First-principles data

* Ti3MoSi2 in Fmm2: r²SCAN mean nearest-neighbour (NN) distance of molybdenum for a coordination number of 15 2.953 Å